Calculated properties

When hexagonal FeCo6Ni (P-6m2) is calculated with r²SCAN, the net moment is 1.76 μB per atom.
We ran r²SCAN on Zr3Ni3InSb2 (Imm2) and found that its net moment is 0.00 μB per atom.
When monoclinic Au2SiS3 (P2_1/c) is calculated with r2SCAN+rVV10, the net moment is 0.00 μB per atom.
When cubic La3Pd4H12 (Im-3m) is calculated with r²SCAN, the net moment is 0.00 μB per atom.